Simulation summary

When TaNbCN (P3m1, No. 156) is calculated with PBEsol, the V/N is 10.7 Å³/atom. When a sheet of MgZnBrCl3 is calculated with PBEsol, the E_vac − E_VBM is 7.42 eV. When neutral Ti_Te (next to 3 Ti) in HfTiSe2Te2 (P3m1, No. 156) (24-atom simulation cell, with respect to the elemental phases) is calculated with r²SCAN+D3(BJ), the formation energy is 3.30 eV. We ran PBEsol on neutral V_Ag in AgHgAsS3 (Cc, No. 9) (36-atom simulation cell, with respect to the elemental phases) and found that its formation energy is 0.96 eV. We ran r2SCAN on a 2D sheet of Zn3PbSi2Cl18 and found that its E_vac − E_VBM is 7.96 eV. We ran LDA on Ge_Al (next to 6 Al, 2 Cu, 2 Mo and 2 W) in WMoCuAl5 (P4/mmm, No. 123) (20% Ge-doped) (remark: doubtful) and found that its mean density of states in a window of roughly ±0.4 eV centred on E_F is 0.395 states/eV per atom. When As_Sn in diamond cubic tin (site fraction 1/32) is calculated with r2SCAN (remark: doubtful: two programs disagree under PBEsol), the per-atom volume change ΔV/V_0 is -0.378 %. When Cu3AlIn2O6 (C2/m, No. 12) is calculated with PBEsol, the shortest interatomic contact is 1.828 Å. We ran PBE on CaFe2PAs (I4mm, No. 107) and found that its mean density of states in a window of roughly ±0.2 eV centred on E_F is 0.461 states/eV per atom. We ran PBEsol on the (10-11) surface of PtTe (R-3m) (13.5 Å film) and found that its surface energy σ is 0.91 J m-2. We ran PBE on GeCSi2O8 (C2, No. 5) and found that its V/N is 12.4 Å³/atom. When a 2D sheet of SiGe3H (F-terminated in place of the outermost H) is calculated with HSE06, the EA is 6.64 eV. When Si_B (next to 5 B and 1 P) in boron subphosphide (R-3m, No. 166) (site fraction 1/24) is calculated with PBE, the calculated largest eigenvalue gap in the neighborhood of the Fermi level is 1.919 eV and the calculated electronic gap between occupied and empty levels is 0.000 eV. When undoped B6P (R-3m) is measured, the band gap is 3.3 eV (300 K, indirect). When a magnesium titanate(001) slab (C2/m, No. 12) (t_film = 17.8 Å) is calculated with LDA, the EA is 6.34 eV. When a 2D sheet of 4H-tin disulfide (5-layer stack) is calculated with PBE+D3(BJ), the cleavage energy is 0.33 J m-2. We ran PBEsol on Al_Cd in CdSnSbBi (R3m, No. 160) (14.3% Al-doped) and found that its a-axis lattice constant is 4.679 Å, its lattice parameter c is 22.40 Å, its average distance from the dopant site to its 4 nearest neighbors is 2.705 Å and its per-atom volume change ΔV/V_0 is -0.647 %. When the (111) surface of AuIn2 (Fm-3m) (3.8 Å film) is calculated with PBEsol (remark: doubtful), the mean density of states in a window of roughly ±0.2 eV centred on E_F is 0.420 states/eV per atom. We ran PBE+D3(BJ) on a 2D sheet of ScNbS2Se2 (C2/m, No. 12) (2-layer stack) and found that its workfunction is 5.76 eV. When an In2PBi(11-20) slab (R3m, No. 160) (t_film = 6.6 Å) is calculated with PBEsol, the surface energy σ is 0.41 J m-2. When Zr_Y in double perovskite cesium sodium yttrium fluoride (site fraction 1/4) is calculated with r2SCAN, the a-axis lattice constant is 8.994 Å, the average distance from the dopant site to its 6 nearest neighbors is 2.134 Å and the per-atom volume change ΔV/V_0 is -0.633 %. We ran revPBE on a (0001) thin film of aluminum (around 12 angstroms thick, outermost aluminum swapped out for cobalt) and found that its magnetic moment per atom is 0.48 μ_B/atom. When a CoWP(001) slab (Pnma, No. 62) (t_film = 13.4 Å) is calculated with PBEsol, the mean density of states in a window of roughly ±0.2 eV centred on E_F is 0.673 states/eV per atom. When a 2D sheet of Bi2Te3-type indium(III) telluride (2-layer stack) is calculated with PBE+D4, the workfunction is 5.22 eV. When a Ti3CN2(10-10) slab (P-3m1, No. 164) (t_film = 7.9 Å) is calculated with PBE, the mean NN distance is 1.986 Å, the separation of the film's two opposite outermost atomic planes is 6.612 Å and the shortest interatomic contact is 1.897 Å. We ran r2SCAN on Sn_Ga (6-fold site) in Ga3Te4 (I4_1/amd, No. 141) (site fraction 1/12) (remark: doubtful: it includes the strain energy of another functional's geometry) and found that its ΔE_sub is 0.22 eV. When neutral V_N (site 1 of 2) in Hf2NbN3 (Immm, No. 71) (30-atom simulation cell, with respect to the elemental phases) is calculated with PBEsol, the formation energy is 3.09 eV. We ran optB88-vdW on Sn2GeSi11C2 (Cm, No. 8) (remark: doubtful: it includes the strain energy of another functional's geometry) and found that its enthalpy of formation is 0.36 eV/atom. We ran PBE+D3(BJ) on a 2D sheet of MnBi2Te4 (R-3m, No. 166) (1 layer thick) and found that its E_vac − E_VBM is 4.67 eV. We ran LDA on Cd3SeTe2 (Cm, No. 8) and found that its V/N is 31.5 Å³/atom. When a B1 cesium iodide(001) slab (t_film = 11.5 Å) is calculated with HSE06@PBE, the EA is 1.25 eV. As measured, CsI (Pm-3m) has an electron affinity of 0.1 eV. We ran rSCAN on neutral V_Si (site 2 of 2) in GeSi3O8 (Cmmm, No. 65) (24 atoms/cell) and found that its net magnetic moment of the simulation cell (spin only) is 3.969 μB and its maximum local spin moment is 0.415 μB. We ran r2SCAN on a VCoSi(110) slab (F-43m, No. 216) (t_film = 11.4 Å) and found that its mean NN distance is 2.277 Å, its separation of the film's two opposite outermost atomic planes is 9.446 Å and its shortest interatomic contact is 2.230 Å.